With ωB97X-D3(BJ), we obtain for the pre-reaction complex of the gas-phase ligand exchange Ta(C2H5)F4 + Zn(C2H5)2 → Ta(C2H5)2F3 + Zn(C2H5)F (singlet) a Ta-F distance (bond that the reaction breaks) of 1.91 Å, a Ta-F Mayer bond order (bond that the reaction breaks) of 0.89, a Zn-C distance (bond that the reaction breaks) of 2.02 Å, a Zn-C Mayer bond order (bond that the reaction breaks) of 0.77, a Ta-C distance (bond that the reaction forms) of 2.72 Å and a Ta-C Mayer bond order (bond that the reaction forms) of 0.22. With ωB97X-D3(BJ), we obtain for the gas-phase protolysis Ta(CH3)Cl2F2 + HF → TaCl2F3 + CH4 a Ta-F distance (new bond in the first product) of 1.88 Å, a Ta-F Mayer bond order (new bond in the first product) of 1.05, a Hirshfeld charge on the Ta in the first product of 0.83 e, a H-C distance (new bond in the second product) of 1.10 Å and a H-C Mayer bond order (new bond in the second product) of 1.00.